the transition state of the gas-phase protolysis Ni(CH2CHCH2)2 + CH3SH → Ni(CH2CHCH2)(CH3S) + CH3CHCH2, singlet path by ωB97X-D3(BJ) -> Ni-C distance (breaking bond) 2.06 Å, Ni-C Mayer bond order (breaking bond) 0.75, H-S distance (breaking bond) 1.58 Å, H-S Mayer bond order (breaking bond) 0.53, Ni-S distance (forming bond) 2.19 Å, Ni-S Mayer bond order (forming bond) 0.69
the transition state of the gas-phase protolysis NiCp(NO) + CH3OH → Ni(CH3O)(NO) + CpH, singlet path by ωB97X-D3(BJ) (remark: spin-contaminated) -> Ni-C distance (breaking bond) 2.20 Å, Ni-C Mayer bond order (breaking bond) 0.67, H-O distance (breaking bond) 1.37 Å, H-O Mayer bond order (breaking bond) 0.27, Ni-O distance (forming bond) 1.88 Å, Ni-O Mayer bond order (forming bond) 0.58